First-principles data

- VTa2Se2S4 (#160): r2SCAN+rVV10 nearest neighbours (Ta–S) 2.47 Å, nearest neighbours (V–Se) 2.49 Å
- HfMgK2Se4 (#10): r2SCAN+rVV10 nearest neighbours (Hf–Se) 2.67 Å, nearest neighbours (Mg–Se) 2.74 Å, nearest neighbours (K–Se) 3.18 Å
- Zn15Cu2Ca2 (#166): r²SCAN nearest neighbours (Zn–Zn) 2.53 Å, nearest neighbours (Cu–Cu) 2.57 Å, nearest neighbours (Ca–Cu) 3.08 Å
- Sn4Ga2In3 (#15): r²SCAN nearest neighbours (Ga–Sn) 2.76 Å, nearest neighbours (In–Ga) 2.84 Å, nearest neighbours (In–Sn) 3.01 Å
- KZrF5·H2O (#14): r²SCAN nearest neighbours (O–H) 0.97 Å, nearest neighbours (H–F) 1.61 Å, nearest neighbours (Zr–F) 2.00 Å, nearest neighbours (K–F) 2.60 Å
- Lu2MoO6 (C2/c): r²SCAN nearest neighbours (Mo–O) 1.78 Å, nearest neighbours (Lu–O) 2.13 Å
- HfCs2I2Br4 (#139): r2SCAN+rVV10 nearest neighbours (Hf–Br) 2.61 Å, nearest neighbours (Hf–I) 2.86 Å, nearest neighbours (Cs–Br) 3.92 Å
- Ag3IrLa4 (#123): r²SCAN nearest neighbours (La–Ir) 3.11 Å, nearest neighbours (La–Ag) 3.26 Å
- Mg6Y3La (#11): r²SCAN nearest neighbours (Mg–Mg) 3.18 Å, nearest neighbours (Y–Mg) 3.20 Å, nearest neighbours (La–Mg) 3.25 Å
- Ti4C2Se (Cmcm): r²SCAN nearest neighbours (Ti–C) 2.11 Å, nearest neighbours (Ti–Se) 2.53 Å
- Tl2WO4 (thallium tungstate) (#164): r²SCAN nearest neighbours (W–O) 1.78 Å, nearest neighbours (Tl–O) 2.40 Å
- ScMnCsS3 (#63): r2SCAN+rVV10 nearest neighbours (Mn–S) 2.33 Å, nearest neighbours (Sc–S) 2.62 Å, nearest neighbours (Cs–S) 3.48 Å
- Fe4WHf (#216): r²SCAN nearest neighbours (Fe–Fe) 2.42 Å, nearest neighbours (Hf–Fe) 2.86 Å, nearest neighbours (W–Fe) 2.86 Å
- IrSnAlO6 (#163): r²SCAN nearest neighbours (Al–O) 1.89 Å, nearest neighbours (Ir–O) 1.96 Å, nearest neighbours (Sn–O) 2.09 Å
- Sr3Al2Si4 (C2/m): r²SCAN nearest neighbours (Si–Si) 2.38 Å, nearest neighbours (Al–Si) 2.44 Å, nearest neighbours (Sr–Si) 3.26 Å
- Sc4TiO4Se4 (C2/m): r²SCAN nearest neighbours (Ti–O) 1.93 Å, nearest neighbours (Sc–O) 2.06 Å, nearest neighbours (Ti–Se) 2.57 Å, nearest neighbours (Sc–Se) 2.90 Å
- Hf2La3N6 (#139): r²SCAN nearest neighbours (Hf–N) 2.04 Å, nearest neighbours (La–N) 2.35 Å
- IrFe2Mn (#139): r²SCAN nearest neighbours (Fe–Fe) 2.60 Å, nearest neighbours (Mn–Ir) 2.60 Å
- Sn2Bi2Po5 (P-3m1): r2SCAN+rVV10 nearest neighbours (Bi–Po) 3.15 Å, nearest neighbours (Sn–Po) 3.22 Å
- Pd8Fe (#139): r²SCAN nearest neighbours (Pd–Pd) 2.69 Å, nearest neighbours (Fe–Pd) 2.72 Å
- LuScO3 (lutetium scandate) (#194): r²SCAN nearest neighbours (Sc–O) 2.03 Å, nearest neighbours (Lu–O) 2.26 Å
- OsBaK2O5 (#71): r²SCAN nearest neighbours (Os–O) 1.91 Å, nearest neighbours (K–O) 2.70 Å, nearest neighbours (Ba–O) 2.84 Å
- Pt5Pd4Ru (#123): r²SCAN nearest neighbours (Ru–Pt) 2.69 Å, nearest neighbours (Pd–Pd) 2.75 Å, nearest neighbours (Pt–Pt) 2.75 Å
- CsSF5 (#11): r²SCAN nearest neighbours (S–F) 1.61 Å, nearest neighbours (Cs–F) 3.12 Å